First-principles data

TiTaGaC (P-3m1), -3% biaxial strain in the (0001) plane by DFT (LDA) -> density of electronic states g(E) within roughly 0.2 eV on either side of the Fermi level 0.271 states/eV per atom
trigonal Al$_2$LaPt$_2$Sc (P$\bar{3}$m1, trigonal) by HISS -> density of electronic states g(E) within roughly 0.2 eV on either side of the Fermi level 0.474 states/eV per atom